Calculated properties

Calculations on an isolated pair of neutral Na and Ni atoms (lowest electronic state found, relative to the separate atoms) with scalar-relativistic Hartree-Fock (remark: not checked against measurements) yield an interaction potential at an internuclear distance of 1 Å of 51.66 eV, an interaction potential at an internuclear distance of 1.1 Å of 32.70 eV, an interaction potential at an internuclear distance of 1.2 Å of 21.25 eV, an interaction potential at an internuclear distance of 1.3 Å of 14.38 eV, an interaction potential at an internuclear distance of 1.4 Å of 10.19 eV and an interaction potential at an internuclear distance of 1.5 Å of 7.566 eV.
With scalar-relativistic ωB97M-V, we obtain for an isolated system of one neutral neon atom and one neutral osmium atom (lowest-energy state found, with respect to the isolated atoms) (remark: not checked against measurements) an interaction potential at an internuclear distance of 0.6 Å of 605.9 eV, an interaction potential at an internuclear distance of 0.7 Å of 343.5 eV and an interaction potential at an internuclear distance of 0.8 Å of 205.6 eV.
With scalar-relativistic ωB97M-V, we obtain for an isolated system of one neutral selenium atom and one neutral ruthenium atom (lowest-energy state found, with respect to the isolated atoms) (remark: not checked against measurements) an interaction potential at an internuclear distance of 1.3 Å of 39.93 eV, an interaction potential at an internuclear distance of 1.4 Å of 23.58 eV, an interaction potential at an internuclear distance of 1.5 Å of 13.23 eV, an interaction potential at an internuclear distance of 1.6 Å of 6.719 eV, an interaction potential at an internuclear distance of 1.8 Å of 0.008 eV and an interaction potential at an internuclear distance of 2 Å of -2.694 eV.
Calculations on an isolated system of one neutral indium atom and one neutral antimony atom (lowest-energy state found, with respect to the isolated atoms) with scalar-relativistic ωB97M-V (remark: not checked against measurements) yield an interaction potential at an internuclear distance of 1.4 Å of 49.04 eV, an interaction potential at an internuclear distance of 1.5 Å of 32.03 eV, an interaction potential at an internuclear distance of 1.6 Å of 20.88 eV, an interaction potential at an internuclear distance of 1.8 Å of 8.498 eV, an interaction potential at an internuclear distance of 2 Å of 2.938 eV and an interaction potential at an internuclear distance of 2.2 Å of 0.379 eV.
Calculations on an isolated pair of neutral Zn and Cs atoms (lowest electronic state found, relative to the separate atoms) with scalar-relativistic MP2 (remark: not checked against measurements) yield an interaction potential at an internuclear distance of 1.6 Å of 18.45 eV, an interaction potential at an internuclear distance of 1.8 Å of 9.954 eV, an interaction potential at an internuclear distance of 2 Å of 5.788 eV, an interaction potential at an internuclear distance of 2.2 Å of 3.554 eV, an interaction potential at an internuclear distance of 2.4 Å of 2.256 eV and an interaction potential at an internuclear distance of 2.6 Å of 1.462 eV.
With scalar-relativistic PBE0, we obtain for an isolated system of one neutral iron atom and one neutral technetium atom (lowest-energy state found, with respect to the isolated atoms) (remark: not checked against measurements) an interaction potential at an internuclear distance of 2 Å of -0.963 eV.
With scalar-relativistic PBE0, we obtain for an isolated system of one neutral phosphorus atom and one neutral molybdenum atom (lowest-energy state found, with respect to the isolated atoms) (remark: not checked against measurements) an interaction potential at an internuclear distance of 0.2 Å of 11390.0 eV, an interaction potential at an internuclear distance of 0.25 Å of 6972.2 eV, an interaction potential at an internuclear distance of 0.3 Å of 4564.2 eV, an interaction potential at an internuclear distance of 0.35 Å of 3168.3 eV, an interaction potential at an internuclear distance of 0.4 Å of 2277.1 eV and an interaction potential at an internuclear distance of 0.45 Å of 1630.6 eV.
With scalar-relativistic LDA, we obtain for an isolated system of one neutral beryllium atom and one neutral iridium atom (lowest-energy state found, with respect to the isolated atoms) (remark: not checked against measurements) an interaction potential at an internuclear distance of 0.45 Å of 667.1 eV, an interaction potential at an internuclear distance of 0.5 Å of 485.3 eV and an interaction potential at an internuclear distance of 0.6 Å of 270.3 eV.
With scalar-relativistic MP2, we obtain for an isolated system of one neutral nickel atom and one neutral molybdenum atom (lowest-energy state found, with respect to the isolated atoms) (remark: not checked against measurements) an interaction potential at an internuclear distance of 0.3 Å of 7609.4 eV, an interaction potential at an internuclear distance of 0.35 Å of 5103.1 eV, an interaction potential at an internuclear distance of 0.4 Å of 3549.8 eV, an interaction potential at an internuclear distance of 0.45 Å of 2526.6 eV, an interaction potential at an internuclear distance of 0.5 Å of 1849.2 eV and an interaction potential at an internuclear distance of 0.6 Å of 1013.1 eV.
Calculations on an isolated pair of neutral Cl and Nb atoms (lowest electronic state found, relative to the separate atoms) with scalar-relativistic CCSD(T) (remark: not checked against measurements; less sure, as one determinant describes the pair poorly) yield an interaction potential at an internuclear distance of 1.6 Å of 5.161 eV and an interaction potential at an internuclear distance of 1.8 Å of -0.902 eV.
Calculations on an isolated pair of neutral I and Bi atoms (lowest electronic state found, relative to the separate atoms) with scalar-relativistic CCSD(T) (remark: not checked against measurements; lacks spin-orbit coupling, which matters here) yield an interaction potential at an internuclear distance of 1.2 Å of 169.6 eV, an interaction potential at an internuclear distance of 1.3 Å of 114.0 eV, an interaction potential at an internuclear distance of 1.4 Å of 77.62 eV, an interaction potential at an internuclear distance of 1.5 Å of 53.18 eV, an interaction potential at an internuclear distance of 1.6 Å of 36.36 eV and an interaction potential at an internuclear distance of 1.8 Å of 16.26 eV.
With scalar-relativistic LDA, we obtain for an isolated system of one neutral neon atom and one neutral yttrium atom (lowest-energy state found, with respect to the isolated atoms) (remark: not checked against measurements) an interaction potential at an internuclear distance of 1.1 Å of 44.02 eV, an interaction potential at an internuclear distance of 1.2 Å of 29.42 eV, an interaction potential at an internuclear distance of 1.3 Å of 19.46 eV, an interaction potential at an internuclear distance of 1.4 Å of 12.69 eV, an interaction potential at an internuclear distance of 1.5 Å of 8.163 eV and an interaction potential at an internuclear distance of 1.6 Å of 5.191 eV.
Calculations on an isolated system of one neutral carbon atom and one neutral copper atom (lowest-energy state found, with respect to the isolated atoms) with scalar-relativistic Hartree-Fock (remark: not checked against measurements) yield an interaction potential at an internuclear distance of 0.125 Å of 8462.8 eV, an interaction potential at an internuclear distance of 0.15 Å of 6128.6 eV, an interaction potential at an internuclear distance of 0.2 Å of 3473.9 eV, an interaction potential at an internuclear distance of 0.25 Å of 2136.2 eV, an interaction potential at an internuclear distance of 0.3 Å of 1408.1 eV and an interaction potential at an internuclear distance of 0.35 Å of 980.2 eV.
Calculations on an isolated system of one neutral zinc atom and one neutral tantalum atom (lowest-energy state found, with respect to the isolated atoms) with scalar-relativistic Hartree-Fock (remark: not checked against measurements; lacks spin-orbit coupling, which matters here) yield an interaction potential at an internuclear distance of 1 Å of 159.4 eV, an interaction potential at an internuclear distance of 1.1 Å of 101.2 eV, an interaction potential at an internuclear distance of 1.2 Å of 65.52 eV, an interaction potential at an internuclear distance of 1.3 Å of 43.34 eV, an interaction potential at an internuclear distance of 1.4 Å of 29.31 eV and an interaction potential at an internuclear distance of 1.5 Å of 20.24 eV.
Calculations on an isolated system of one neutral manganese atom and one neutral iridium atom (lowest-energy state found, with respect to the isolated atoms) with scalar-relativistic ωB97M-V (remark: not checked against measurements) yield an interaction potential at an internuclear distance of 0.3 Å of 10567.3 eV, an interaction potential at an internuclear distance of 0.35 Å of 7013.1 eV, an interaction potential at an internuclear distance of 0.4 Å of 4753.5 eV, an interaction potential at an internuclear distance of 0.45 Å of 3322.3 eV, an interaction potential at an internuclear distance of 0.5 Å of 2388.4 eV and an interaction potential at an internuclear distance of 0.6 Å of 1297.1 eV.
Calculations on an isolated system of one neutral helium atom and one neutral neon atom (lowest-energy state found, with respect to the isolated atoms) with scalar-relativistic ωB97M-V (remark: the same calculation in r2SCAN missed its lab check on noble gases' repulsion below 80 eV) yield an interaction potential at an internuclear distance of 0.6 Å of 43.66 eV, an interaction potential at an internuclear distance of 0.7 Å of 31.51 eV, an interaction potential at an internuclear distance of 0.8 Å of 22.35 eV, an interaction potential at an internuclear distance of 0.9 Å of 15.34 eV, an interaction potential at an internuclear distance of 1 Å of 10.29 eV and an interaction potential at an internuclear distance of 1.1 Å of 6.810 eV.